Computed values

## CH2CC/Ru(10-11)
rev-vdW-DF2 results
minimum adsorbate–surface C–Ru distance: 2.02 Å
longest intra-adsorbate C-C bond length: 1.41 Å
longest C-H bond length in the adsorbate: 1.10 Å